Calculated properties

* non-crystalline InGaZnO<sub>4</sub> formed by cooling at 3 kelvin per picosecond, O atom (bonded to 4 In; to 4 In and 1 Zn without the defect; 2.88 Å from the defect) at interstitial H (charge +1; as a hydroxyl; nearest metals Zn at 2.6 Å, Ga at 2.6 Å, Zn at 2.7 Å, In at 2.8 Å and In at 3.2 Å): DFT-r2SCAN (remark: such values missed their lab check; a learned potential made the glass; includes a lasting rearrangement of the glass; the sign means little, as η is near 1) ¹⁷O quadrupolar coupling constant C_Q -1.64 MHz, η<sub>Q</sub> 0.99